Compound	System	Functional	Result
second intermediate in the aqueous oxidation of the Si-Si bond of SiH2F-SiH3 (a cluster model of silicon) by HO2⁻	3 further explicit waters, etchant at 1 mol/L, multistep oxidation; at this point: adduct	B3LYP-D4/C-PCM	d(Si–Si) for the bond to the leaving group 2.361 angstrom; Si–O bond distance (new bond) 1.853 angstrom; angle between the newly bound group and the leaving group at the reaction center 94 °
intermediate in the aqueous cleavage of the Si-Si bond of Si(OH)3-SiH3 (a cluster model of silicon) by F⁻	1 further explicit water, etchant at 1 mol/L, associative path; at this point: adduct	B3LYP-D4/C-PCM	d(Si–Si) for the bond to the leaving group 2.356 angstrom; Si–F bond distance (new bond) 1.801 angstrom; angle between the newly bound group and the leaving group at the reaction center 85 °